Computed values

## Si, scandium at an interstitial site, charge 0, spin 3/2, about Td symmetry, nucleus: Si with 4 Si at 2.35 Å, 9.73 Å from the atom with the most spin, mean of 12 alike
HSE06 results
remark: the ground state is unsure; sensitive to the k-mesh; the isotropic part lacks core polarization
isotropic ²⁹Si hyperfine parameter A_iso: -3.38 MHz
A_dip(²⁹Si) (A∥ = A_iso + 2A_dip): -0.05 MHz